First-principles data

* non-crystalline Ga2O3, Ga atom (with a share of the trapped electrons; neighbours O at 1.94, 1.96, 2.02 and 2.02 Å; nearest metal Ga at 2.42 Å; 3.49 Å from the defect) at an O vacancy holding one H (charge -1; as H on metal; the missing O was bonded to 3 Ga; nearest metals Ga at 1.9 Å, Ga at 2.0 Å, Ga at 2.2 Å, Ga at 3.0 Å and Ga at 3.2 Å): r2SCAN meta-GGA (remark: such values missed their lab check; a learned potential made the glass; metals trap two of the electrons) nuclear quadrupole coupling constant C_Q of ⁷¹Ga -15.0 MHz, EFG asymmetry parameter η 0.45